First-principles data

* underdense amorphous InGaZnO4 of density 5.53 g/cm³, O atom (bonded to 4 In; 3.71 Å from the defect) at interstitial H (charge +1; as a hydroxyl; nearest metals In at 2.6 Å, Zn at 2.7 Å, In at 2.8 Å, Ga at 3.0 Å and In at 3.1 Å): DFT (r2SCAN) (remark: such values missed their lab check; a learned potential made the glass) NQCC C_Q for ¹⁷O 1.61 MHz, electric field gradient asymmetry parameter 0.71